* the reaction RuF* → Ru* + F* on Ru(0001) precovered with 15.7 Si per nm², 1.02 nm² cell: rev-vdW-DF2 (remark: this method puts whole depositions too far uphill; the layer is metastable) ΔEr (each adsorbed species calculated separately) -0.04 eV